Calculated properties

PET-OMAD-S (machine-learned potential) predicts that RuScZn₂ in I4/mmm has a C44 of 94.80 GPa and a ν_VRH of 0.327.
PET-OMAD-S (machine-learned potential) gives PdSi (palladium monosilicide) in P4/nmm a modulus of rigidity (Hill average) of 45.40 GPa, a modulus of elasticity (Hill average) of 124.5 GPa, a C11 of 170.5 GPa, a C12 of 154.7 GPa, a C13 of 126.3 GPa and a C33 of 315.5 GPa.
r2SCAN meta-GGA predicts that ordered In₀.₇₅Ga₀.₂₅As₀.₂₅P₀.₂₅Sb₀.₅ in Cm (ε_biax = -1.5% in the (001) plane, all other strains zero) has a strain energy E_s of 5.409 meV per atom and a mean in-plane stress (negative in compression) of -2.032 GPa.
r2SCAN meta-GGA predicts that Al₃AsP₂ in P6₃mc has a calculated band gap of 2.02 eV.
rev-vdW-DF2 gives GePb5C2 in R3m a N(E) within ~0.2 eV of E_F of 0.307 states/eV per atom.
DFT (PBEsol) predicts that ScInGaN3 in P3m1 has a volume of 11.0 A^3/atom.
DFT (PBEsol) predicts that WO₃ (tungsten(VI) oxide) in P4̄2₁m has a wavenumber of the lowest-lying optical phonon at the Brillouin zone centre (negative if imaginary) of -37.94 cm-1.
PET-OMat-S (machine-learned potential) predicts that AsCuGeP in R3m has a wavenumber of the lowest-lying optical phonon at the Brillouin zone centre (negative if imaginary) of 63.61 cm-1.
HSE06 hybrid DFT predicts that Ga₂GeSe in I4̄2d (at 6 gigapascals) has a volume change of -8.146 %.
DFT-LDA gives BaFNaS in P4/nmm (remark: without LO-TO splitting) a highest phonon wavenumber at q = 0 (without LO–TO splitting) of 330 cm-1.
optB86b-vdW gives SbScSe₃ in P2₁/m (remark: doubtful: it includes the strain energy of another functional's geometry) a formation energy of -0.99 eV atom⁻¹.
MACE-MPA-0+D3(BJ) (machine-learned potential) gives Cd₂MgSe₆Zn₃ in Cm (remark: without LO-TO splitting) a highest phonon wavenumber at q = 0 (without LO–TO splitting) of 298 cm-1.
r2SCAN+rVV10 gives W2OF8 in C2/m (+3.6% biaxial strain in the (001) plane, other dimensions held) a wavenumber of the lowest-lying optical phonon at the Brillouin zone centre (negative if imaginary) of 19.45 cm-1.
r2SCAN meta-GGA predicts that MoPd in Pmma has a N(E) within ~0.2 eV of E_F of 0.759 states/eV per atom, an average Fermi velocity of 3.860 10⁵ m/s, a modulus of rigidity (Hill average) of 101.5 GPa, a modulus of elasticity (Hill average) of 267.9 GPa, a ν_VRH of 0.320 and a polycrystalline P-wave velocity of 5.854 km s⁻¹.
r2SCAN+rVV10 gives IrNi₃Rh₅ in P31m a volume of 12.8 A^3/atom.
MN15-L predicts that Br₂Cl₄Cs₂Mn in I4/mmm has a maximum local spin moment of 3.786 μ_B.